amorphous InGaZnO4 of low density (5.53 g/cm³), O atom (neighbours Ga at 1.87 Å (which has 4 O), Zn at 1.96 Å (4 O), Zn at 2.02 Å (4 O), Zn at 2.07 Å (4 O)), defect-free, quenched sample 7 by LAK ΔSCF on r2SCAN geometries (remark: not checked against measurements; a learned potential made the glass) → O 1s chemical shift in binding energy, referenced to the average of all O sites in the defect-free film 0.65 eV